First-principles data

| Formula | Space group | Theory | Formation enthalpy [eV per atom] | experimental value |
|---|---|---|---|---|
| tetragonal Na3WO4Cl | P4/nmm, No. 129 | vdW-DF3-opt2 | -2.23 | - |
| CaTa4O11 | P6322 | optB88-vdW | -3.22 | - |
| Fe2MnGa | Fm-3m | RPBE | -0.04 | - |
| triclinic Na2Be4(B2O5)(BO3)2 | P1, No. 1 | RPBE | -2.37 | - |
| AgBiP2S6 | P-1 | SCAN | -0.32 | - |
| monoclinic Pt5Se4 | P21/c, No. 14 | DFT-PBEsol | -0.32 | formation enthalpy -242.7 kJ/mol (monoclinic, 298 K) |
| orthorhombic cesium tetrachloromercurate | Pnma, No. 62 | vdW-DF3-opt2 | -1.60 | - |
| monoclinic Ga4SnSe7 | Pc, No. 7 | BLYP | -0.59 | - |